Compound & Symmetry & Functional & Average volume per atom [Å3/atom] \\
\hline
orthorhombic GaAl₃P₃Sb & Amm2 & GFN1-xTB (tight binding) & 22.5 \\
LuCoIn5 & P4/mmm & DFT (r2SCAN) & 21.5 \\
V2WMo & Fm-3m & LAK & 14.9 \\
tetragonal ZrAg₅Ga & P4/mmm & DFT (r2SCAN) & 19.0 \\